DFT results

At the RPBE on rescaled r2SCAN geometries level, an additional C atom in a-W₄N (in one cell, at the most stable site, with nearby atoms W 2.05, W 2.06, W 2.15, W 2.17, W 2.31, W 2.36 Å away, without zero-point energy) (remark: not checked against measurements; the glass itself settled at a site, which makes this unsure; a cell of the glass isn't fully settled; a most stable site has a host atom moved to another place, and a lower one may have been missed; a learned potential made the glass) shows a solution energy at the most stable site (per atom, from diamond) of -0.64 eV.
At the r²SCAN level, an extra O atom in amorphous Ru50Zr50 (in one cell, at the most stable site, with nearby atoms Zr 2.08, Zr 2.08, Zr 2.15, Zr 2.40, Zr 2.47 Å away, without zero-point energy) (remark: not checked against measurements; a learned potential made the glass) shows a solution energy at the most stable site (per atom, from triplet O2 gas) of -4.94 eV.
At the PBEsol on rescaled r2SCAN geometries level, an additional Cl atom in a-Ru₇₀Ta₃₀ (in one cell, at the most stable site, with nearby atoms Ru 2.30, Ru 2.35, Ru 2.41, Ta 2.51, Ta 2.59, Ru 2.74, Ta 3.00, Ta 3.06 Å away, without zero-point energy) (remark: not checked against measurements; a most stable site has a host atom moved to another place, and a lower one may have been missed; a learned potential made the glass) shows a solution energy at the most stable site (per atom, from Cl2 gas) of 1.21 eV.
At the PBEsol on rescaled r2SCAN geometries level, an additional B atom in a-WSi₂ (mean over cells, without zero-point energy) (remark: not checked against measurements; a site's energy may be too low, if the glass itself settled; the glass itself settled at a site, which makes this unsure; a most stable site has a host atom moved to another place, and a lower one may have been missed; a learned potential made the glass) shows a solution energy at the most stable site (per atom, from α-rhombohedral B) of -0.11 eV.
At the RPBE on rescaled r2SCAN geometries level, an extra Cl atom in amorphous Ta75Si25 (in one cell, at the most stable site, with nearby atoms Ta 2.39, Ta 2.44, Ta 2.51, Ta 2.51, Ta 2.60, Ta 2.80 Å away, without zero-point energy) (remark: not checked against measurements; a most stable site has a host atom moved to another place, and a lower one may have been missed; a learned potential made the glass) shows a solution energy at the most stable site (per atom, from Cl2 gas) of 1.41 eV.
At the r²SCAN level, an additional O atom in a-WSi₂ (in one cell, at the most stable site, with nearby atoms Si 1.68, Si 1.71, W 2.29 Å away, without zero-point energy) (remark: not checked against measurements; the glass itself settled at a site, which makes this unsure; a learned potential made the glass) shows a solution energy at the most stable site (per atom, from triplet O2 gas) of -2.78 eV.
According to PBEsol on rescaled r2SCAN geometries, an additional Cl atom in a-Al₆₀Ti₄₀ (in one cell, at the most stable site, with nearby atoms Ti 2.34, Ti 2.34, Ti 2.45, Ti 2.63, Al 2.66 Å away, without zero-point energy) (remark: not checked against measurements; a most stable site has a host atom moved to another place, and a lower one may have been missed; a learned potential made the glass) has a solution energy at the most stable site (per atom, from Cl2 gas) of -0.78 eV.
At the PBEsol on rescaled r2SCAN geometries level, an additional N atom in a-MoN (in one cell, at the most stable site, with nearby atoms Mo 2.08, Mo 2.10, Mo 2.10, Mo 2.19, Mo 2.26, Mo 2.34 Å away, without zero-point energy) (remark: not checked against measurements; a learned potential made the glass) shows a solution energy at the most stable site (per atom, from N2 gas) of -0.94 eV.
According to PBEsol on rescaled r2SCAN geometries, an extra Cl atom in amorphous Ti42Si8N50 (mean over cells, without zero-point energy) (remark: not checked against measurements; a most stable site has a host atom moved to another place, and a lower one may have been missed; the glass itself settled at a site, which makes this unsure; a site's energy may be too low, if the glass itself settled; a learned potential made the glass) has a solution energy at the most stable site (per atom, from Cl2 gas) of -2.14 eV.
According to PBEsol on rescaled r2SCAN geometries, an extra F atom in amorphous WSi2 (in one cell, at the most stable site, with nearby atoms Si 1.65, Si 2.71, Si 2.72 Å away, without zero-point energy) (remark: not checked against measurements; a most stable site has a host atom moved to another place, and a lower one may have been missed; a learned potential made the glass) has a solution energy at the most stable site (per atom, from F2 gas) of -3.13 eV.